Simulation summary

mBEEF gives AsFePRuY (C2) (remark: doubtful: it includes the strain energy of another functional's geometry) an YRu<sub>2</sub>AsP–YFe<sub>2</sub>AsP mixing energy (I4mm endmembers as reference) of 30.42 meV per atom.
DFT (LDA) predicts that As<sub>2</sub>Fe<sub>3</sub>P<sub>2</sub>RuY<sub>2</sub> (C2) (remark: doubtful: it includes the strain energy of another functional's geometry) has an YRu<sub>2</sub>AsP–YFe<sub>2</sub>AsP mixing energy (I4mm endmembers as reference) of 19.07 meV per atom.